intermetallic NiAl [Pm-3m], substitutional iron on the nickel site (FeNi); RPBE (remark: not checked against measurements; it's magnetic in only some functionals); defect formation energy relative to the lowest-energy Fe site at the Ni-rich limit where a native defect becomes spontaneous: 0.37 eV; defect formation energy relative to the lowest-energy Fe site at the Al-rich limit where a native defect becomes spontaneous: 0.00 eV; formation energy relative to the most stable Fe site, at the midpoint of the chemical potential range: 0.00 eV